[rev-vdW-DF2] WF3(ads) → WF2(ads) + F(ads) on Si-terminated tetragonal WSi2(112) (remark: this method puts whole depositions too far uphill): reaction energy (each species adsorbed separately) = -1.34 eV